Computed values

Compound  Space group  Theory  Result
Cm(CN2)Cl  P21/m  r2SCAN  formation energy -1.31 eV per atom
Ce₃PdPt₂InSn₂  Amm2, No. 38  r2SCAN  principal component of the electric field gradient at the palladium site -1.41 ×10²¹ V/m²; palladium electric field gradient (EFG) asymmetry parameter 0.04; magnitude of the Pd quadrupole coupling constant 22.4 MHz; highest NQR transition frequency for Pd 6.73 MHz; principal component of the electric field gradient at the indium site 5.57 ×10²¹ V/m²; indium electric field gradient (EFG) asymmetry parameter 0.15